DFT results

1. interstitial H in amorphous In-Ga-Zn oxide (In:Ga:Zn = 1:2:1), 171-atom sample no. 2: r2SCAN + transition-state theory (remark: a learned potential made the glass; not checked against measurements) H/D diffusivity ratio, DH/DD, at 100 °C 1.9, H/D diffusivity ratio, DH/DD, at 200 °C 1.8